## elementary step AlClI<sub>3</sub>* + * → AlI<sub>3</sub>* + Cl* on NiAl(100) with Al termination
harmonic transition-state theory on r2SCAN+rVV10//rev-vdW-DF2 results
remark: the same calculation in rev-vdW-DF2 missed its lab check on barriers; an adsorbate has partly split
log10 of the forward rate coefficient in s⁻¹ at 200 °C: 10.0
log10 of the forward rate coefficient in s⁻¹ at 300 °C: 10.5
log10 of the forward rate coefficient in s⁻¹ at 400 °C: 10.8

## pristine (110) surface of rutile SnO<sub>2</sub>, ordered monolayer of the sulfonic acid C10H5F17O3S (R-SO3H → RSO3* + H*, R = 1H,1H,2H,2H-perfluorodecyl, H* on a surface anion), 2.33 molecules per nm², 1 per cell
rev-vdW-DF2 results
remark: this kind of calculation missed its lab check; sensitive to the slab's thickness; such changes were mostly too negative
work function shift relative to the uncoated surface, from the vacuum potential step in the absence of band bending: -0.85 eV

## 4H-SiC(11-20), clean before adsorbing 1.9 F nm⁻², reaction 1/2 F2(g) → F(surface), 1.07 nm² cell
rev-vdW-DF2//r2SCAN+rVV10 results
remark: r2SCAN+rVV10 missed its lab check on metals
average reaction energy from zero to this coverage: -4.40 eV

## AlN, Pt incorporated on the Al sublattice, charge -1, spin 1, about Cs symmetry, nucleus: Al with 4 N at 1.89 to 1.90 Å, 4.95 Å from the atom with the most spin
HSE06 results
remark: the isotropic part lacks core polarization
smallest-magnitude principal component of A(²⁷Al): 7.12 MHz
principal ²⁷Al hyperfine coupling of second-largest magnitude: 7.12 MHz
largest-magnitude principal component of A(²⁷Al): 9.75 MHz

## m-HfO<sub>2</sub>, Ti–Sr defect pair (Ti<sub>Hf</sub>–Sr<sub>Hf</sub>), in its lowest form at each charge
DD-r2SCAN results
remark: the pair may not be bound; not checked against measurements
relaxation volume for q = -3, E<sub>F</sub> at the VBM: 17.0 Å^3
relaxation volume at charge -3, Fermi level at the bottom of the conduction band: 13.3 Å^3

## Ir(acac)(CO)2 adsorbed on Ir(211) precovered with 1.6 acac per nm², 1.82 nm² cell, acac: acetylacetonate
RPBE//rev-vdW-DF2 results
remark: the same calculation in rev-vdW-DF2 missed its lab check on clean surfaces; the layer rearranges into a higher form than its reference, and a lower one may exist; the layer has a lower arrangement that the search missed; the search may have missed a lower arrangement of the layer
adsorption energy, with more negative values meaning stronger binding: -0.53 eV
ΔΔE_ads vs. clean surface (positive = weaker binding): 1.45 eV

## (100)-cut slab of alpha-PbO<sub>2</sub>-type TiO<sub>2</sub> (Pbcn) with 6 cationic layers and vacuum on both sides, indexed on a 4.5 × 5.5 × 4.9 Å cell, with 1 HF taken up on each face per 27 Å² cell
one-shot HSE06 on r2SCAN+rVV10 orbitals and geometries results
remark: not checked against measurements; sensitive to the arrangement of H; the k-mesh can miss a band edge
ionization energy averaged over both surfaces: 8.98 eV

## free-standing graphene with a 16-atom hole (four rings, fused as in pyrene) whose 10 rim atoms each carry one F, in a periodic sheet of 122 atoms
r2SCAN+rVV10 results
remark: the spin state depends on the k-mesh
total spin magnetic moment: 0.18 μB

## α-Al<sub>2</sub>O<sub>3</sub> [R-3c], vacancy–Y defect pair (V<sub>Al</sub>–Y<sub>Al</sub>), in its lowest form at each charge
r2SCAN results
remark: not checked against measurements
lowest principal value of the force dipole tensor at defect charge q = -3, Fermi level at the top of the valence band (positive when it dilates the crystal): 20.3 eV
P<sub>2</sub> (principal elastic dipole components ordered P<sub>1</sub> ≤ P<sub>2</sub> ≤ P<sub>3</sub>, positive = expansive), q = -3, E<sub>F</sub> = E<sub>VBM</sub>: 32.4 eV
maximum eigenvalue of the elastic dipole tensor P<sub>ij</sub> for q = -3 and E<sub>F</sub> = E<sub>VBM</sub> (positive = expansive): 43.4 eV

## β-N<sub>4</sub>Si<sub>3</sub>, Ti–P defect pair (Ti<sub>Si</sub>–P<sub>Si</sub>), charge -2, spin 1/2, about C1 symmetry, nucleus: Ti with 4 N at 1.93 to 1.99 Å, part of the defect and with the most spin
PBEsol on HSE06 geometries results
remark: transition-metal guests' couplings missed their lab check; the orbital term is left out, and may be large
⁴⁷Ti anisotropic hyperfine coupling b (A∥ = a + 2b): -12.7 MHz

## amorphous gallium zinc oxide with an atomic Ga:Zn ratio of 1:5, O atom (neighbours Ga at 1.84 Å (which has 4 O), Zn at 1.93 Å (4 O), Zn at 1.96 Å (4 O); 3.05 Å from the defect) at an O vacancy holding one H (charge +1; as H on metal; the missing O was bonded to 4 Zn; nearest metals Zn at 1.9 Å, Zn at 2.0 Å, Zn at 2.0 Å, Zn at 2.4 Å and Zn at 3.1 Å)
HSE06 on r2SCAN geometries results
remark: such values missed their lab check; a learned potential made the glass
electric quadrupole coupling constant C_Q of the O-17 nucleus: 5.38 MHz
electric-field-gradient (EFG) asymmetry η: 0.11

## zinc-blende ZnS(110), with one H2S for each top Zn, a third of them split into SH and H, recoil ejection of Zn(SH) from the surface, kick along the outward normal to the group Zn(SH) as a whole, which has 3 Zn-S bonds to the surface and whose Zn lies 2.71 Å below the highest atom, 1.22 nm² cell at 0 K, one trajectory after a recoil of 10.83 eV
r2SCAN molecular dynamics results
potential energy gained by the system at time 12.85 fs: 0.53 eV
potential energy gained by the system at time 22.99 fs: 1.25 eV
potential energy gained by the system at time 35.73 fs: 2.22 eV
potential energy gained by the system at time 48.92 fs: 3.15 eV
potential energy gained by the system at time 62.12 fs: 3.90 eV
potential energy gained by the system at time 77.52 fs: 4.65 eV

## a-InGaZnO (In:Ga:Zn = 1:1:2), O atom (bonded to 1 In, 1 Ga and 1 Zn; 2.98 Å from the defect) at interstitial H (charge -1; as H on metal; nearest metals Ga at 1.6 Å, In at 2.2 Å, Zn at 2.6 Å, Zn at 2.7 Å and Ga at 3.6 Å)
LAK on r2SCAN geometries results
remark: such values missed their lab check; a learned potential made the glass; usually not the lowest form at this charge; includes a lasting rearrangement of the glass
electric quadrupole coupling constant C_Q of the O-17 nucleus: 5.38 MHz

## a-InGaZnO (In:Ga:Zn = 10:1:1), In atom (neighbours O at 2.07, 2.10, 2.25, 2.25, 2.26 and 2.39 Å; nearest metal Zn at 3.14 Å), defect-free, quenched sample 7
r2SCAN ΔSCF results
remark: not checked against measurements; a learned potential made the glass
core-electron binding energy shift ΔCEBE of In 3d from the In mean in the defect-free film: 0.13 eV

## Si self-diffusion along the Σ9 (221)[1-10] symmetric tilt grain boundary in diamond-cubic Si, charge 0
r2SCAN results
remark: not checked against measurements
activation enthalpy of diffusion in the [1-10] direction, including any defect formation enthalpy: 3.45 eV
activation enthalpy of diffusion in the [11-4] direction, including any defect formation enthalpy: 4.21 eV

## protonolysis channel of the gas-phase ReCl₅ + (CH₃)₂NNH₂ reaction leading to Re(CH₃N(CH₃)NH)Cl₄ + HCl
PW6B95-D3(BJ)//ωB97X-D3(BJ) results
remark: the same calculation in ωB97M-V missed its lab check on activation energies; strong spin-orbit coupling is left out
transition-state enthalpy relative to the separated reactants at 298 K for the triplet pathway: -61.2 kJ mol⁻¹

## clean silicon (001) 2×1 surface under an equibiaxial in-plane strain of +3.0%, neutral Bi atom on Si's site, 2.51 nm² cell
rev-vdW-DF2//r2SCAN+rVV10 results
remark: r2SCAN+rVV10 missed its lab check; a bare dimer is flat rather than buckled in some state; includes a rearrangement of the surface; its electronic state is in doubt; on this stretched face a flat dimer may be lower; the reference has a trapped carrier, so it depends on that one's depth
ΔE<sub>seg</sub> (L9 → L4, sub-dimer-row site), <0 favourable: -0.50 eV

## bixbyite In2O3 [Ia-3], Al on In's site next to Ga on In's site, charge +1, spin 1/2, on the In site with 6 O at a mean 2.18 Å and the In site with 6 O at a mean 2.19 Å, about C1 symmetry, nucleus: Ga with 5 O at 1.91 to 2.06 Å, part of the defect, 2.71 Å from the atom with the most spin
HSE06 results
remark: the isotropic part lacks core polarization
isotropic hf interaction constant a of ⁶⁹Ga: -46.3 MHz
Ga-69 dipolar hyperfine constant A<sub>dip</sub> (A∥ = A<sub>iso</sub> + 2A_dip): -1.16 MHz

## GaN, P–Fe defect pair (P<sub>N</sub>–Fe<sub>Ga</sub>), charge -1, spin 2, about Cs symmetry, nucleus: Ga with 4 N at 1.90 to 1.96 Å, 3.27 Å from the atom with the most spin, mean of 2 alike
DD-PBE0 on HSE06 geometries results
remark: the isotropic part lacks core polarization
isotropic hf interaction constant a of ⁶⁹Ga: 8.97 MHz
Ga-69 dipolar hyperfine constant A<sub>dip</sub> (A∥ = A<sub>iso</sub> + 2A_dip): 0.67 MHz

## diffusion of the Si self-interstitial along the Σ11 (113)[1-10] symmetric tilt grain boundary in fluorite CoSi2
RPBE results
remark: not checked against measurements; may depend on the cell's width; the defect's lowest form includes an antisite, and might come apart
migration barrier in the easiest direction minus the bulk's, plus the segregation energy: -1.63 eV

## Al<sub>2</sub>Pt [Fm-3m], O at an interstitial site, under 1 bar each of H2O and H2, if no compound forms
PBEsol on rescaled r2SCAN geometries results
remark: not checked against measurements; the lowest interstitial has a host atom off its site, which may take a high barrier to reach; in the undisturbed crystal it would dissolve less, bind to vacancies more strongly and perhaps move faster
log₁₀ solubility of O (O/host atomic ratio) at 100 °C: -2.9

## AlCTi<sub>2</sub> [P6<sub>3</sub>/mmc], bound P–vacancy pair, with the vacancy on the Al site,, P next to 6 Ti and 6 Al
r2SCAN+rVV10 on rescaled r2SCAN geometries results
remark: not checked against measurements
binding energy E<sub>b</sub> between the vacancy and the P interstitial (zero-point vibrations omitted, positive if binding is favourable): 3.44 eV
P–vacancy binding energy (relative to interstitial P, positive for attraction, with r2SCAN ZPE correction): 3.46 eV

## amorphous gallium zinc oxide with an atomic Ga:Zn ratio of 1:1, O atom (neighbours Ga at 1.87 Å (which has 5 O), Zn at 1.93 Å (4 O), Zn at 2.00 Å (3 O); 3.2 Å from the defect) at an O vacancy (charge 0; the missing O was bonded to 1 Ga and 3 Zn; nearest metals Zn at 1.6 Å, Zn at 1.6 Å, Zn at 1.9 Å, Ga at 2.2 Å and Ga at 3.2 Å)
LAK on r2SCAN geometries results
remark: such values missed their lab check; a learned potential made the glass
electric quadrupole coupling constant C_Q of the O-17 nucleus: 4.48 MHz
electric-field-gradient (EFG) asymmetry η: 0.56

## a-InGaZnO (In:Ga:Zn = 3:2:1), In atom (bonded to 5 O; 3.95 Å from the defect) at an O vacancy holding one H (charge +1; as H on metal; the missing O was bonded to 3 In and 1 Ga; nearest metals In at 2.1 Å, In at 2.3 Å, In at 2.3 Å, Ga at 2.4 Å and Ga at 3.7 Å)
r2SCAN results
remark: not checked against measurements; a learned potential made the glass; without the cell's charged background, about 0.2 eV higher per unit of positive charge; with the core hole its sign may differ
In 1s BE shift (initial state only) vs. mean In BE of the defect-free film: -0.33 eV
ΔE<sub>B</sub>(In 1s, initial state) with respect to the same site in the defect-free cell: -0.10 eV